Calculated properties

With r2SCAN-D4/SMD//B3LYP-D4, we obtain for the Hf–N bond-breaking step in wet etching of surface-oxidized hafnium nitride by aqueous HF with H3O⁺ (Hf(OH)3-NHHf(OH)3 cluster) (3 additional explicit water molecules, 1 M preassociated etchant, incoming ligand binds to the metal first) (remark: this method missed its lab check; no saddle was found, so a constrained structure stands in for it; includes the metal's uptake of water; the metal may hold too few waters; forms with a further bridge, which can be much lower, were left out) a G_rel(TS2) at 25 °C (Hf–N bond rupture, isolated reactants = 0) of -170.5 kJ mol⁻¹.